Simulation summary

We ran transition-state theory on r2SCAN+rVV10 on one adsorbed Cu atom at a B-type step (triangular microfacet) of Cu(111) with an alternating Cu–Ta step edge (remark: this method missed its lab check on barriers; the adatom is metastable, as it's lower once it enters or rearranges the surface; the added element's arrangement is assumed; only a scale, as the barrier is under 3 kT) and found that its terrace hopping rate per path at 25 °C is 4.1e+11 s⁻¹, its terrace hopping rate per path at 100 °C is 5.6e+11 s⁻¹, its terrace hopping rate per path at 250 °C is 8.2e+11 s⁻¹ and its terrace hopping rate per path at 400 °C is 1e+12 s⁻¹.